With LAK on r2SCAN geometries, we obtain for a Zn atom (bonded to 4 O; 2.45 Å from the defect) at an O vacancy holding one H (charge +1; as H on metal; the missing O was bonded to 3 Ga and 1 Zn; nearest metals Ga at 2.1 Å, Zn at 2.2 Å, Ga at 2.4 Å, Ga at 2.5 Å and Ga at 3.1 Å) in InGaZnO4 (amorphous, low density, 5.53 g/cm³) (remark: such values missed their lab check; a learned potential made the glass; the structure isn't a minimum in HSE06) a ⁶⁷Zn quadrupolar coupling constant C_Q of 20.8 MHz.